{"compound": "Cu native-oxide surrogate, Cu2O(100) with 5.6 bridging OH per square nanometer", "system": "reaction O-[C4H12NSi]* + MoCl5 → O-MoCl4* + [C4H12NSi]Cl at a full inhibitor layer of bis(dimethylamino)dimethylsilane (bound by SiMe2(NMe2)2 + H* → SiC4H12N* + C2H7N; 1.4 per nm²), 1.43 nm² cell", "method": "HSE06-D3(BJ)//r²SCAN+rVV10", "remark": "not checked against measurements", "ETS − E(separated reactants) [eV]": 0.17}
{"compound": "initially bare anatase TiO2(101), after adsorbing 7.8 HBr per nm²", "system": "1.16 nm² cell", "method": "r²SCAN+rVV10", "remark": "a rebuilt layer, which a real surface needn't reach; from a provisional projection", "avg. ICOHP (O–Ti back bonds, intact), before modification, surface O binding 1 added H [eV]": -5.92, "mean ICOHP of remaining oxygen–titanium back bonds after the modification at surface O attached to 1 added H [eV]": -3.97}
{"compound": "O vacancy in the near-interface region of amorphous Al2O3 on (001)-oriented bixbyite In2O3", "system": "0.1 Å into the amorphous Al2O3 from interface 1, total charge +2, reaction: H in the O vacancy + H on a nearby anion → the vacancy + H2", "method": "r2SCAN meta-GGA", "remark": "one path at one site in one model; an end point may not be fully relaxed; may include a change elsewhere in the stack; more than one step, with one saddle converged; the path dips below its end; not checked against measurements", "ETS − EFS [eV]": 0.27}
{"compound": "zinc-blende SiGe", "space_group": "F-43m", "system": "B on Ge's site next to a vacancy of Si, an ordered alloy, net spin 2 μB at charge -1 and 1 μB at charge -2", "method": "HSE06 + one-dimensional multiphonon theory", "remark": "the spin is unsure; the pair isn't bound at some charges; from an extrapolated curve; such values missed their lab check badly, and real capture can be far faster", "electron capture cross-section σn at 300 K via direct multiphonon emission, defect charge q = -1 before capture [cm²]": 1.5e-16, "electron capture cross-section σn at 150 K via direct multiphonon emission, defect charge q = -1 before capture [cm²]": 6e-17, "electron capture cross-section σn at 450 K via direct multiphonon emission, defect charge q = -1 before capture [cm²]": 2.1e-16, "electron capture coefficient Cn at 300 K by direct multiphonon capture, initial charge state -1 [cm³/s]": 3.1e-09, "Eσ for electron capture near 300 K, initial charge state q = -1 [eV]": 0.02}